First-principles data

PbSnTe2 (No. 123), (110)-oriented surface, 12.7 Å thin film / HSE06 / electron affinity 3.39 eV